formula	method	result
Σ11(113) molybdenum grain boundary containing an interstitial carbon impurity at site 2	HSE06 (VASP, on a learned potential's structure, coarse mesh)	segregation energy normalized by the number of defects -2.21 eV; grain boundary energy 1.31 J m⁻²
HF + Si₄O₄ ring reaction (H-terminated ring, H₂Si site)	CCSD(T) at the basis limit	barrier 0.832 eV; ΔE_rxn -0.374 eV
substitutional In on Ge site 3 of plane 3, with 2 Ge and 2 Si nearest neighbors, in sample 10 of an amorphous Ti₀.₅₀(Si,Ge)0.50 contact to Si₀.₅Ge₀.₅	DFT (r2SCAN)	dopant-induced volume change 0.401 Å3; energy left over after taking out the dopant atom -3e-05 eV; absolute residual ΔV after dopant removal 0.24 Å3
Sb for Si in plane 2 (site 1, with 4 Si as neighbours) at a contact of amorphous Co0.50Si0.50 on Si, sample 4	a tunnelling model on HSE06 + SOC	log₁₀ of the contact resistance-area product in Ω·cm² -9.10